We ran AM05 on MgZnSi2N4 in Pc and found that its electron effective mass is 0.35 m_0.
We ran SevenNet-l3i5 (machine-learned potential) on Cd2Mg2Se3Te in Pmm2 and found that its volume per atom is 30 A^3/atom.